{"formula": "zircon-type ZrSiO4", "case": "defect pair of H in an interstitial position and H in an interstitial position (H(i)–H(i)), charge +1, spin 1/2, about C1 symmetry, nucleus: Zr with 8 O at 2.16 to 2.49 Å, with the most spin", "xc": "PBEsol on HSE06 geometries", "remark": "not checked against measurements; this charge is never the stable one", "quadrupole interaction constant eQV_zz/h for zirconium-91 [MHz]": -43.7}
{"formula": "ordered Hf0.5Zr0.5O2", "sg": "Pc", "case": "Mn incorporated on the Hf sublattice (Mn(Hf)), polar orthorhombic phase, Hf and Zr in alternate (001) planes, charge +1, spin 2, about C1 symmetry, nucleus: Zr with 7 O at 2.02 to 2.33 Å, 3.28 Å from the atom with the most spin", "xc": "r2SCAN on HSE06 geometries", "remark": "not checked against measurements; a state with opposed spins is lower; the ground state is unsure; the sign means little, as η is near 1", "quadrupole interaction constant eQV_zz/h for zirconium-91 [MHz]": 25.9}
{"formula": "AlN", "case": "defect pair of Zn incorporated on the Al sublattice and Zr incorporated on the Al sublattice (Zn(Al)–Zr(Al)), charge +1, spin 1/2, about Cs symmetry, nucleus: Zr with 5 N at 2.03 to 2.93 Å, part of the defect, 4.98 Å from the atom with the most spin", "xc": "HSE06 hybrid DFT", "quadrupole interaction constant eQV_zz/h for zirconium-91 [MHz]": -15.1, "nuclear quadrupole coupling asymmetry η": 0.48, "N↑ − N↓ in the atom's Voronoi cell [electrons]": 0.004, "Ns↑ − Ns↓ in the atom's PAW sphere [electrons]": 0.001, "local p-channel spin population (PAW-sphere projection) [electrons]": 0.001, "Nd↑ − Nd↓ in the atom's PAW sphere [electrons]": 0.002}
{"formula": "m-ZrO2", "case": "defect pair of Ge incorporated on the Zr sublattice and Si incorporated on the Zr sublattice (Ge(Zr)–Si(Zr)), charge +1, spin 1/2, about C1 symmetry, nucleus: Zr with 7 O at 2.04 to 2.27 Å, 2.25 Å from the atom with the most spin", "xc": "r2SCAN on HSE06 geometries", "remark": "the sign means little, as η is near 1", "quadrupole interaction constant eQV_zz/h for zirconium-91 [MHz]": 18.9}